DFT results

ZrPI, sheet, +2% biaxial strain in its plane by PET-MAD-S 1.6 (machine-learned potential) (remark: without LO-TO splitting) → highest zone-center phonon 294 cm⁻¹